Calculated properties

| crystal | symmetry | system | theory | distance between the Ga-As neighbours that the load stretches most (at 0% mean linear strain) [Å] | distance between the Ga-As neighbours that the load stretches most (at 0.8% mean linear strain) [Å] | distance between the Ga-As neighbours that the load stretches most (at 2% mean linear strain) [Å] | distance between the Ga-As neighbours that the load stretches most (at 4% mean linear strain) [Å] | distance between the Ga-As neighbours that the load stretches most (at 6% mean linear strain) [Å] | distance between the Ga-As neighbours that the load stretches most (at 8% mean linear strain) [Å] |
|---|---|---|---|---|---|---|---|---|---|
| GaAs | F-43m | in hydrostatic tension | r²SCAN | 2.455 | 2.475 | 2.504 | 2.553 | 2.602 | 2.652 |